tetragonal Ba₂SrSnO [P4/mmm, No. 123] was studied in MACE-MPA-0 (machine-learned potential), where its bulk modulus equals 42 GPa.

Within SevenNet-0 (machine-learned potential), Ti8AlGa5 [C2/m] is found to have a bulk modulus of 118 GPa.

orthorhombic PtAu₅Cu₆ [Immm, No. 71] was studied in EAM (force field), where its bulk modulus equals 128 GPa.

Within PET-MAD-S 1.6 (machine-learned potential), tetragonal Ca₄Ir [I4₁/amd, No. 141] is found to have a bulk modulus of 30 GPa.

Within PET-OMat-S (machine-learned potential), hexagonal Y₃RhGa₃Si₂ [P6̄2m, No. 189] is found to have a bulk modulus of 91 GPa.

Within LDA, 1T-platinum disulfide (remark: doubtful: it relaxed to a cell whose proportions differ from the given one's by over 8%) is found to have a bulk modulus of 86 GPa.

orthorhombic Co₂NiAl₃ [Cmmm, No. 65] was studied in PBEsol, where its bulk modulus equals 179 GPa.

Within MACE-MPA-0 (machine-learned potential), V5Au [Cmmm] is found to have a bulk modulus of 165 GPa.

Within PBEsol, orthorhombic Pt₂B [Pnnm, No. 58] is found to have a bulk modulus of 254 GPa.

Within PET-OMat-S+D3(BJ) (machine-learned potential), Cu2SnCl6 [R-3] is found to have a bulk modulus of 21 GPa.

Within PET-OMat-S (machine-learned potential), Ta8VCr3Fe4 [P4/mmm] is found to have a bulk modulus of 215 GPa.

monoclinic AgAu₇CuSn₂ [Cm, No. 8] was studied in PET-OMat-S (machine-learned potential), where its bulk modulus equals 93 GPa.